Calculated properties

crystal & space group & theory & total magnetic moment per atom [μB/atom] \\
\hline
BaEuIrZn6 & #156 & BEEF-vdW & 0.8 \\
CoAg2Ni6Cu6 & #42 & OFR2 & 0.3 \\